amorphous Ga-Zn mixed oxide with a molar Ga-to-Zn ratio of 1:5, Zn atom (neighbours O at 1.89, 1.94 and 1.98 Å; nearest metal Zn at 2.65 Å; 1.91 Å from the defect) at an O vacancy holding one H (charge 0; as H on metal; the missing O was bonded to 4 Zn; nearest metals Zn at 1.9 Å, Zn at 2.0 Å, Zn at 2.1 Å, Zn at 2.4 Å and Zn at 3.6 Å) | LAK on r²SCAN geometries (remark: not checked against measurements; a learned potential made the glass; the isotropic part lacks core polarization; this form is never the stable one in HSE06) | a_iso(⁶⁷Zn) 163 MHz | smallest-magnitude principal value of the ⁶⁷Zn hyperfine tensor 150 MHz | intermediate-magnitude principal value of the ⁶⁷Zn hyperfine tensor 153 MHz | ⁶⁷Zn hyperfine principal value (largest in magnitude) 184 MHz
gaseous GeH3(NiPr2), name: (diisopropylamino)germane | binary-encounter-Bethe (BEB) theory on Hartree-Fock orbitals with an ωB97M-V threshold (remark: this method missed its lab check) | peak total electron-impact ionisation cross-section 22.4 Å²
wurtzite AlN (space group P6_3mc), pair made of Si substituting for Al and Zr substituting for Al (Si_Al–Zr_Al), charge +1, spin 1/2, about C1 symmetry, nucleus: Al with 4 N at 1.86 to 1.95 Å, 3.27 Å from the atom with the most spin | HSE (remark: the isotropic part lacks core polarization) | isotropic ²⁷Al HFCC 12.8 MHz | b(²⁷Al) = (A_∥ − A_iso)/2 1.41 MHz
amorphous Ta2O5 between TiN(001) electrodes with 5.2 more O per nm², added N atom (bonded to 1 Ti at 1.77 Å and 1 Ta at 1.88 Å with an angle of 169°; 2.0 Å into the amorphous Ta2O5 from the electrode's outer plane) at N on O's site (2.0 Å into the amorphous Ta2O5 from the electrode's outer plane) in a stack | r²SCAN ΔSCF (remark: atoms' shifts narrowly missed their lab check; one small model of the interface) | N 1s BE (vs. E_F, calibrated to one measured line) 395.31 eV | N 1s XPS chemical shift from the mean line of the electrode interior in the defect-free stack -1.96 eV
W (space group Im-3m), S_W at a ⟨100⟩-type edge dislocation, b = ⟨100⟩, line direction ⟨011⟩, slip plane (011), defect spacing of 8.9 Å along the line | GGA-PBEsol | shortest bond length of S at the dislocation core 2.40 Å | Loewdin partial charge of the sulfur atom at the dislocation core 0.13 e | distance of the lowest-energy site from the dislocation core centre 1.6 Å | excess Voronoi volume of the lowest-energy site, evaluated in the undecorated dislocation core -5.7 %
amorphous Ga-Zn oxide (Ga:Zn = 5:1), Ga atom (bonded to 4 O; 3.59 Å from the defect) at an O vacancy with one H 2.2 Å away (charge -1; as H on metal; the missing O was bonded to 2 Ga and 1 Zn; the metals nearest to the vacant site are Ga at 1.4 Å, Ga at 1.6 Å, Zn at 2.4 Å, Ga at 2.7 Å and Zn at 3.1 Å) | r²SCAN (remark: such values missed their lab check; a learned potential made the glass; metals trap two of the electrons) | gallium-71 quadrupolar coupling C_Q -7.0 MHz | η (EFG) 0.31
isolated Au adatom on Al(111) under 3% biaxial tensile strain | transition-state theory on r²SCAN+rVV10 (remark: not checked against measurements; the prefactor is assumed, and may be tenfold off) | exchange rate per path with a surface atom at 25 °C 93000 s⁻¹ | exchange rate per path with a surface atom at 100 °C 2.6e+06 s⁻¹ | exchange rate per path with a surface atom at 250 °C 1.2e+08 s⁻¹ | exchange rate per path with a surface atom at 400 °C 9.8e+08 s⁻¹
Ta substituting for Al at the Σ11 (113)[1-10] symmetric tilt grain boundary in L12 Al3Sc, substituting for Al 3.8 Å from the boundary plane, one solute atom per 1.11 nm² | r²SCAN (remark: not checked against measurements) | bulk-to-segregation-site energy difference for the solute, substitutional in bulk Al3Sc as reference (negative = exothermic segregation) -0.13 eV
uncharged 180° domain wall in an SnS-type monolayer of SnGeTe2 (Ge and Te above, Sn and Te below), starting wall site a row with the metal on the upper side, wall density two per 6 cells | DFT-LDA (remark: not checked against measurements; the wall may be at a saddle, and functionals differ widely) | domain wall formation energy (< 0 when stripe domains are lower in energy) 14.97 meV/Å | max. polar off-centering between DWs divided by the monodomain value 0.46
zinc-blende SiGe, Cr substituting for Si (Cr_Si), an ordered alloy, charge -1, spin 3/2, about C3v symmetry, nucleus: Si with 4 Ge at 2.40 Å, 7.85 Å from the atom with the most spin, mean of 6 alike | HSE (remark: may be spin-contaminated) | atomic spin population (Voronoi partitioning) -0.009 electrons | site-projected net spin of s character (PAW sphere) -0.001 electrons | p-orbital spin population in the atom's PAW sphere -0.004 electrons
gaseous NF2Br, name: bromodifluoroamine | binary-encounter-Bethe (BEB) theory on G0W0 levels//ωB97X-D3(BJ) (remark: not checked against measurements) | total electron impact ionisation cross-section at 100 eV 7.70 Å² | total electron impact ionisation cross-section at 200 eV 6.58 Å² | total electron impact ionisation cross-section at 500 eV 4.11 Å² | total electron impact ionisation cross-section at 1000 eV 2.56 Å²
β-Ga2O3 (space group C2/m), N on O's site next to a vacancy of Ga, on the Ga site with 4 O neighbours at a mean 1.84 Å and the O site with 3 Ga neighbours at a mean 1.87 Å, net spin 1 μB at charge -1 and 0 μB at charge -2, in a metastable form at charge -1 | r²SCAN (remark: one charge is never the lowest (negative U)) | offset ΔQ of the potential energy curve minima for charge states -1 and -2 3.39 amu^½ Å | peak atomic displacement for the -1/-2 charge-state pair 0.26 Å
initially clean Si(111)-(2×2) adatom–rest-atom surface after adsorption of 11.7 Br atoms per nm², reaction HBr(g) → Br(surface) + 1/2 H2(g), 1.53 nm² surface cell | r²SCAN+rVV10 (remark: this method missed its lab check on metals; a rebuilt layer, which a real surface needn't reach; this coverage is unstable against its neighbours, or a lower structure was missed) | cumulative average reaction energy up to this coverage, starting from zero -1.28 eV
anatase TiO2 (space group I4_1/amd), In substituting for Ti (In_Ti) | r²SCAN | r_min(In–O), charge state q = +2 2.03 Å | distance of the In atom from the lattice site, charge +2 0.03 Å | r_min(In–O), charge state q = +1 2.04 Å | distance of the In atom from the lattice site, charge +1 0.12 Å | r_min(In–O), charge state q = 0 2.06 Å | distance of the In atom from the lattice site, charge 0 0.02 Å
porous OSG (SiCOH) with CH3/Si = 2/3 (Si27C18O45H54 cell), reaction Si-O + CH3OH → Si-OCH3 + H-O of one molecule with one Si-O bond, attack at the Si of one SiO3C1 unit, 1.64 Å bond picked for low saddle-point energy, leaving O shared by 2 Si with a bridging angle of 128° | transition-state theory on r²SCAN+rVV10 (remark: not checked against measurements; the glass is a bond-switching model; may be several orders of magnitude too high; no tunnelling or back reaction) | log₁₀ k (k in s⁻¹, from the reactant complex, 25 °C) -8.7 | log10 of the reaction rate per bond in s⁻¹ at 25 °C, in equilibrium with the gas at 1 bar -9.4
a shorted capacitor of polar (Pca21) Hf0.5Zr0.5O2 (001) between O-ended IrO2(100) electrodes, 8 cation planes thick, ordered alloy, rutile IrO2 strained to fit the film, abrupt single-domain model, polarization counted from cubic fluorite, with 1/2 N added for each outermost cation at its top interface, polarized toward the top interface | PBEsol with a finer k-mesh on r²SCAN+rVV10 geometries (remark: not checked against measurements; the reference film became distorted at an interface; includes any change in the interface's reconstruction) | excess-N formation energy E_f relative to the stoichiometric interface (μ_N from N2 at 0 K, uncorrected) 1.51 eV per N added